orthorhombic intermetallic HfIrAl₂ (Cmcm, No. 63) | r2SCAN | principal EFG component V_zz at the Hf site: -28.3 ×10²¹ V/m² | size of the Hf NMR quadrupolar coupling C_Q: 2307 MHz | max. NQR freq. (Hf): 467 MHz | principal EFG component V_zz at the Ir site: 16.1 ×10²¹ V/m² | EFG asymmetry parameter η at the Ir site: 0.36
hexagonal Y₃Mg₃CuAuGa (P6̄, No. 174) | r2SCAN | principal EFG component V_zz at the Au site: 24.4 ×10²¹ V/m² | EFG asymmetry parameter η at the Au site: 0.00
tetragonal intermetallic Mg₂IrAu (I4/mmm, No. 139) | r2SCAN | principal EFG component V_zz at the Ir site: 17.7 ×10²¹ V/m² | EFG asymmetry parameter η at the Ir site: 0.00
Rh3IrIn4 (P4/mmm) | r2SCAN | principal EFG component V_zz at the Ir site: 5.21 ×10²¹ V/m² | EFG asymmetry parameter η at the Ir site: 0.00 | size of the Ir NMR quadrupolar coupling C_Q: 103 MHz | max. NQR freq. (Ir): 51.4 MHz
tetragonal intermetallic LaPd₈Pt₄ (I4/mmm, No. 139) | r2SCAN | principal EFG component V_zz at the Pt site: 5.38 ×10²¹ V/m² | EFG asymmetry parameter η at the Pt site: 0.13
orthorhombic nickel platinum germanide (NiPtGe₂) (Pmn2₁, No. 31) | r2SCAN | principal EFG component V_zz at the Pt site: 8.47 ×10²¹ V/m² | EFG asymmetry parameter η at the Pt site: 0.62
rhombohedral intermetallic SrCa₂Pd₈Pt (R3̄m, No. 166) | r2SCAN | principal EFG component V_zz at the Pt site: -18.2 ×10²¹ V/m² | EFG asymmetry parameter η at the Pt site: 0.00
rhombohedral strontium platinum boride (Sr₃Pt₇B₂) (R3̄m, No. 166) | r2SCAN | principal EFG component V_zz at the B site: -0.14 ×10²¹ V/m² | size of the B NMR quadrupolar coupling C_Q: 0.141 MHz | max. NQR freq. (B): 0.071 MHz